Simulation summary

[GGA-PBEsol] ordered Sn0.5Ge0.25Si0.25 (space group P21/m, No. 11), (0 1 0) surface plane, 8.6-Å-thick slab passivated with hydrogen: surface energy referenced to the bulk and molecular H2 = 0.362 J/m2
[LDA] SrAg2Te2 (space group I4/mmm): Debye temperature ΘD from the average sound velocity = 182.8 K